Within r2SCAN, low-density amorphous InGaZnO4 (5.24 g/cm³) with an O vacancy (structure 6, 168 atoms per cell) (remark: a learned potential made the glass; not checked against measurements; the RPA puts such levels lower in energy; corrected for the glass's own relaxation) is found to have a (+2/0) charge transition level below the conduction band minimum, between the most stable site of each charge state of -0.06 eV.